First-principles data

Q: What does DFT-r2SCAN give for Ge on Ru's site in Ru2Al3 in I4/mmm?
A: The magnetic moment on the Ge atom is 0 μB, the Ω_rel is 5.2 Å3, the minimum Ge-Al distance is 2.67 Å and the minimum Ge-Ru distance is 2.75 Å.